Within DFT-r2SCAN, LiHo2Pt3 (C2/m) is found to have an energy released on reaction with solid magnesium of 0.72 eV per Mg atom and a weight gain in the first step of magnesium uptake of 1.3 %. Within DFT-r2SCAN, Zr3AlO (Pm-3m) (remark: the crystal is unstable) is found to have an energy released on reaction with solid magnesium of 3.38 eV per Mg atom. Sc3CuO (Pm-3m) was studied in DFT-r2SCAN (remark: the crystal is unstable), where its energy released on reaction with solid magnesium equals 0.03 eV per Mg atom. Mg2Ru2Si (C2/c) was studied in DFT-r2SCAN (remark: the crystal is unstable), where its energy released on reaction with solid magnesium equals 1.78 eV per Mg atom. Within DFT-r2SCAN, Ti4Al2O (P-3m1) (remark: the crystal is unstable) is found to have an energy released on reaction with solid magnesium of 2.03 eV per Mg atom. Y2Hf2Cu2O (I4/mmm) was studied in DFT-r2SCAN (remark: the crystal is unstable), where its energy released on reaction with solid magnesium equals 1.37 eV per Mg atom. Ho2RuPt (Fm-3m) was studied in DFT-r2SCAN (remark: the crystal is unstable), where its energy released on reaction with solid magnesium equals 0.59 eV per Mg atom. NaYC3 (Pmmn) was studied in DFT-r2SCAN (remark: the crystal is unstable), where its energy released on reaction with solid magnesium equals 0.02 eV per Mg atom.